Calculated properties

| formula | symmetry | system | theory | remark | result |
|---|---|---|---|---|---|
| *CH$_{3}$CH$_{2}$CH$_{2}$CH$_{3}$ → *CH$_{3}$CH$_{2}$CH$_{2}$CH$_{2}$ + *H over Ir(100) | - | - | RPBE//rev-vdW-DF2 | - | energy of the transition state relative to the gas-phase reactant 0.88 eV |
| hydrogen interstitial (H_i) in the vicinity of the monolayer MoS$_{2}$/a-SiO$_{2}$ interface | - | 0.4 Å into the monolayer MoS2 from interface 1, bonded to 1 O at charge +1, bonded to 1 S at charge -1 | HSE06+D3(BJ) | one site in one model; includes a wider rearrangement of the stack; its depth differs with its charge; this method missed its lab check | effective correlation energy U (charge 0) -0.02 eV |
| wurtzite AlN | P63mc | Sc on Al's site next to a vacancy of N, charge +2, spin 1/2, about Cs symmetry, nucleus: Al with 4 N at 1.86 to 1.91 Å, 6.17 Å from the atom with the most spin, mean of 2 alike | DFT-HSE06 | the isotropic part lacks core polarization | isotropic ²⁷Al hyperfine coupling a 5.73 MHz; axial ²⁷Al hyperfine coupling b (A∥ = a + 2b) 0.58 MHz |
| pristine Ge(100) in the p(2×2) buckled-dimer reconstruction after an uptake of 3.1 F atoms nm⁻² | - | recoil ejection of F from the surface, kick along the outward normal to the F atom, which has 1 F-Ge bond to the surface and is outermost, 1.28 nm² cell at 0 K, one trajectory after a recoil of 5.156 eV | r2SCAN molecular dynamics | - | magnetic moment within the F's atomic spheres (at 7.82 fs) 0.00 μB; magnetic moment within the F's atomic spheres (at 17.45 fs) 0.00 μB; magnetic moment within the F's atomic spheres (at 29.91 fs) 0.42 μB; magnetic moment within the F's atomic spheres (at 42.61 fs) 0.51 μB; magnetic moment within the F's atomic spheres (at 60.23 fs) 0.55 μB |
| a-In-Zn-O (cation ratio In:Zn = 5:1) | - | O atom (neighbours Zn at 1.86 Å (which has 3 O), In at 2.07 Å (5 O), In at 2.13 Å (5 O); 2.74 Å from the defect) at interstitial H (charge 0; as H on metal; nearest metals Zn at 1.8 Å, In at 2.2 Å, In at 2.8 Å, In at 3.0 Å and Zn at 3.1 Å) | HSE06 on r2SCAN geometries | a learned potential made the glass; the structure isn't a minimum in HSE06; this form is never the stable one in HSE06 | net s spin on the atom (in its PAW sphere) 0.001 electrons; net p spin on the atom (in its PAW sphere) 0.042 electrons |
| W(110)/m-HfO$_{2}$(010)/W(110) MIM structure with 5.6 added oxygen atoms per nm² | - | Hf atom (bonded to 6 O at 1.96 to 2.61 Å; 2.8 Å from the defect's centre; 2.8 Å into the monoclinic HfO2(010) from the electrode's outer plane) at an O vacancy (3.9 Å into the monoclinic HfO2(010) from the electrode's outer plane) in a stack | PBEsol ΔSCF on r2SCAN geometries | atoms' shifts narrowly missed their lab check; one small model of the interface; includes a wider rearrangement of the stack; without the defect, a final state screened by an electron from the metal, up to 1 eV under the poorly screened one; a final state screened by an electron from the metal, up to 1 eV under the poorly screened one; the frozen core made Hf's shifts 21% too large in test molecules | core-level Hf 4f binding-energy shift (relative to the same atom without the defect) -0.97 eV; initial-state part of the Hf 4f shift (relative to the same atom without the defect) -0.72 eV; final-state (screening) part of the Hf 4f shift (relative to the same atom without the defect) -0.25 eV |
| O vacancy capturing one H in amorphous In-Nb-O (In:Nb = 5:1) | - | mean over sites | DD-PBE0 | a learned potential made the glass; not checked against measurements | lowest single-hop barrier (charge +1, from H on metal to a hydroxyl) 1.30 eV; lowest single-hop barrier (charge +1, H moves among the metals) 1.48 eV |
| cubic yttria | - | (H$_{\mathrm{i}}$ + Al$_{\mathrm{Y}}$) complex, charge 0, spin 1/2, on the Y site with 6 O at a mean 2.28 Å, about C1 symmetry, nucleus: Al with 4 O at 1.85 to 1.89 Å, part of the defect, 4.0 Å from the atom with the most spin | PBEsol on HSE06 geometries | this charge is never the stable one | quadrupole coupling eQVzz/h of ²⁷Al -3.28 MHz; net spin on the atom (in its Voronoi cell) 0.000 electrons |